| Crystal | Symmetry | System | Functional | Remark | Result |
|---|---|---|---|---|---|
| Sr₂CN₂F₂ | P-3m1 | (11-20)-oriented surface, slab thickness = 8.0 Å | hybrid DFT (HSE06) | - | surface energy 0.5 J/m² |
| Ir₈Mo | I4/mmm | (100)-oriented surface, slab thickness = 12.2 Å | hybrid DFT (HSE06) | doubtful: it includes the strain energy of another functional's geometry | surface energy 3.4 J/m² |
| L12 Pd₃Ti | - | (311)-oriented surface, slab thickness = 3.5 Å | DFT-LDA | - | work function 4.5 eV |
| cadmium(II) telluride | Pmmn | magnesium-for-cadmium substitution (MgCd) (site 2 of 2), substituted fraction x = 1/12 | DFT (r2SCAN) | - | lattice constant a 4.620 Å; lattice constant b 14.31 Å; lattice constant c 6.904 Å; mean distance from the doped site to its 4 nearest neighbours 2.813 Å; change in volume per atom -0.530 % |
| PbClBr | Pnma | (001)-oriented surface, slab thickness = 13.7 Å | DFT (PBEsol) | - | ionization energy 6.6 eV |
| Cu₃BeS₄ | P-43m | - | hybrid DFT (HSE06) | - | computed band gap 0.0 eV |
| HgBa₂AsSb | P-1 | - | hybrid DFT (HSE06) | - | computed widest gap near the Fermi level 0.719 eV; computed gap between filled and empty levels 0.719 eV |
| Mg2Tl | P-62m | - | DFT-LDA | - | density of states within about 0.2 eV of the Fermi level 0.387 states/eV per atom |
| InBi₃S₆ | Cm | antimony-for-bismuth substitution (SbBi) (site 3 of 3), substituted fraction x = 1/9 | rVV10 | - | substitution energy 0.3 eV |
| ZnAuNi₂ | I-4m2 | - | hybrid DFT (HSE06) | - | density of states within about 0.2 eV of the Fermi level 0.444 states/eV per atom; mean Fermi velocity 5.589 10⁵ m/s |
| MgScAu4Al2 | R-3m | neutral Au-on-Sc antisite, 32-atom cell | DFT (r2SCAN) | - | density of states within about 0.4 eV of the Fermi level 0.312 states/eV per atom |
| calcium monoaluminate | P2₁/m | - | DD-r2SCANH | - | computed widest gap near the Fermi level 8.695 eV; computed gap between filled and empty levels 8.695 eV |
| AuPd₃Mg₄ | R-3m | - | PET-OMAD-S (machine-learned potential) | - | formation energy -0.7 eV per atom |
| CoRuZrHf | F-43m | - | DFT-LDA | - | density of states within about 0.2 eV of the Fermi level 0.812 states/eV per atom; mean Fermi velocity 3.377 10⁵ m/s; spin polarisation near the Fermi level 6.13 %; largest spin moment on one atom 0.621 μB |
| RhAsS | Pca2₁ | - | DFT (PBEsol) | - | volume 16 Å³ per atom |
| Zn₂CdPbSe₄ | I-4 | indium-for-lead substitution (InPb), substituted fraction x = 1/4 | DFT (r2SCAN) | - | lattice constant a 6.138 Å; lattice constant c 11.69 Å; mean distance from the doped site to its 4 nearest neighbours 2.786 Å; change in volume per atom -0.849 % |
| delafossite AgInO2 | R-3m | Bi substituting for Ag, 1 in 7 | DFT-LDA | doubtful: the moment doesn't fit the electron count, so bands are partly filled on this k-mesh | net spin moment of the cell 1.451 μB; largest spin moment on one atom 0.803 μB |
| RuWO₄ | Cmmm | neutral oxygen vacancy (VO) (next to 2 Ru and 1 W), 24-atom supercell, elemental reference states | revTPSS | doubtful: it includes the strain energy of another functional's geometry | formation energy 4.1 eV |
| ScHfAu4 | C2/m | (010) surface, 3.5 Å film | hybrid DFT (HSE06) | - | density of states within about 0.2 eV of the Fermi level 0.544 states/eV per atom |
| TbIr3B2 | P6/mmm | C substituting for B, 1 in 12 | HSEsol | - | density of states within about 0.4 eV of the Fermi level 0.233 states/eV per atom; spin polarisation near the Fermi level -1.75 %; net spin moment of the cell 36.01 μB; largest spin moment on one atom 6.035 μB |
| GaCoRuSi | F-43m | neutral ruthenium antisite on the cobalt site (RuCo), 32-atom supercell, elemental reference states | PET-OMat-S (machine-learned potential) | - | formation energy -0.5 eV |
| BaMg2Sn2 | P4/nmm | (100) surface, 9.7 Å film | PET-OMAD-S (machine-learned potential) | - | surface energy 0.7 J/m² |
| EuAg5 | P6/mmm | K substituting for Eu, 1 in 6 | DFT (PBEsol) | - | density of states within about 0.4 eV of the Fermi level 1.254 states/eV per atom; spin polarisation near the Fermi level 71.55 %; net spin moment of the cell 35.89 μB; largest spin moment on one atom 6.880 μB |
| Cu₃Mg₅Au₆ | Amm2 | - | DFT (r2SCAN) | - | density 10.71 g/cm³; mean distance to the nearest neighbour 2.695 Å; lattice constant a 4.823 Å; lattice constant b 4.820 Å; lattice constant c 19.92 Å; mean distance from Mg to its 10 nearest neighbours 2.818 Å |